Calculations on trigonal SnZrS4 [P-3m1] with PBE+D3(BJ) yield a lowest optical phonon at the zone centre (negative if imaginary) of 28.52 cm⁻¹, a mean electronic relative permittivity of 8.923 and a long-wavelength refractive index (mean over directions) of 2.987.

With PET-OMat-S+D3(BJ) (machine-learned potential), we obtain for Ga3Al3P5As [P3m1] (+1% biaxial strain in the (0001) plane) a volume of 21.0 Å³/atom.

With r²SCAN, we obtain for tetragonal NbAl2SrO6 [I-42m] a density of states within about 0.2 eV of the Fermi level of 0.373 states/eV per atom.

Calculations on a nanosheet of MoNbS3Se with LDA yield a density of states within about 0.2 eV of the Fermi level of 0.578 states/eV per atom.

Calculations on monoclinic Si2CGe [Pm] (+2.4% uniaxial strain parallel to [001]) with GGA-PBEsol yield a lattice constant a of 5.754 Å, a lattice constant b of 3.424 Å, a lattice constant c of 6.281 Å, a density of 3.778 g/cm³, a mean distance to the nearest neighbour of 2.057 Å and a shortest distance from Si to its first shell of neighbours of 1.921 Å.

Calculations on trigonal WSSe [P-3m1] (P-3m1 ordered phase, 14% dissimilar pairs) with GFN1-xTB (tight binding) yield an energy relative to the P-6m2 order of 16.91 meV/atom.

Calculations on rock-salt BaSe [Fm-3m] with LDA yield a calculated smallest direct gap of 1.898 eV. Measurements on it find a smallest direct gap of 3.66 eV (NaCl type, single crystal, 2 K, direct gap at X point).

Calculations on tetragonal CuNaO [I4/mmm] (biaxially strained by -3.6% in the (001) plane, cell otherwise fixed) with RPBE yield an energy relative to the unstrained cell of 16.83 meV/atom and a mean in-plane stress, positive in tension of -4.936 GPa.

Calculations on trigonal LuYO3 [P-3m1] with optB88-vdW yield a hole mass (harmonic mean over directions) of 1.112 m_e.

Calculations on orthorhombic ZrSi2O6 [C222] with r2SCAN+SOC yield a volume of 17.0 Å³/atom.

Calculations on rhombohedral Pb4GeSeTe4 [R3m] (biaxially strained by +1.6% in the (0001) plane, cell otherwise fixed) with GGA-PBE (remark: doubtful) yield a mean electron effective mass of 0.13 m_e.

With PBE+D3, we obtain for Al2AsP [P3m1] (+3% biaxial strain in the (10-10) plane, other dimensions held) a lowest optical phonon at the zone centre (negative if imaginary) of 94.15 cm⁻¹.

Calculations on monoclinic AlInCu2O4 [P2/m] with GGA-PBEsol yield a formation energy of -1.61 eV/atom.

Calculations on hexagonal ZnS with r²SCAN (remark: doubtful) yield a lowest optical phonon at the zone centre (negative if imaginary) of 92.82 cm⁻¹.

Calculations on HfTa2Nb3C6 [Cm] (+1.5% biaxial strain in the (100) plane) with PET-MAD-S 1.6 (machine-learned potential) yield a volume of 11.6 Å³/atom.

Calculations on monoclinic AlScO3 [C2/m] with LDA yield a formation energy of -3.62 eV/atom.

Calculations on tetragonal ZnCdMg2O4 [P4/mmm] (+2% uniaxial strain parallel to [110]) with PET-OMat-S (machine-learned potential) yield a volume of 11.2 Å³/atom.

With GGA-PBEsol, we obtain for orthorhombic ordered LiCl0.8Br0.2 [Immm] (ε_biax = +1.2% in the (010) plane) a lattice constant a of 3.672 Å, a lattice constant b of 5.104 Å, a lattice constant c of 18.38 Å, a density of 2.472 g/cm³, a mean distance to the nearest neighbour of 2.539 Å and a shortest distance from Br to its first shell of neighbours of 2.552 Å.

Calculations on KTiS2 [R-3m] (+1.5% biaxial strain in the (11-20) plane) with MACE-MPA-0 (machine-learned potential) yield a volume of 21.4 Å³/atom.

Calculations on TiWS2Se2 [P-6m2] with GFN1-xTB (tight binding) yield an elastic constant C33 of 95.84 GPa, an elastic constant C44 of 2.67 GPa and a Poisson's ratio (Hill average) of 0.340.

Calculations on hexagonal Pb2Ru3La [P6/mmm] with PET-OMat-S (machine-learned potential) yield a bulk modulus of 120 GPa.

Calculations on monoclinic SnGeSiN4 [Cm] (ε_biax = +0.5% in the (001) plane) with GGA-PBEsol yield a hole mass (harmonic mean over directions) of 0.650 m_e, an energy relative to the unstrained cell of 0.799 meV/atom and a mean in-plane stress, positive in tension of 2.671 GPa.

With r²SCAN, we obtain for tetragonal Co2IrTa [P4/mmm] a density of states within about 0.2 eV of the Fermi level of 0.632 states/eV per atom and a mean Fermi velocity of 3.402 10⁵ m/s.

With PET-OMat-S (machine-learned potential), we obtain for monoclinic Fe4ScLuO8 [C2/m] (remark: not the ground state) a volume of 12.4 Å³/atom.